Computed values

a silicon monovacancy near the interface of Si$_4$O$_5$N$_2$ with the (001) face of silicon (Δz = 5.1 Å into Si from interface 1, site with coordination 4 (all Si)) was studied in hybrid DFT (HSE06) (remark: one site in one model; one charge is only metastable; a nearby site is lower; a lower state of another sort isn't counted; this method missed its lab check), where its transition level above valence band of Si (0/-1) equals 1.15 eV, its transition level below conduction band of Si (0/-1) equals -0.02 eV, its transition level above valence band of amorphous Si4O5N2 (0/-1) equals 3.66 eV and its transition level below conduction band of amorphous Si4O5N2 (0/-1) equals 2.35 eV.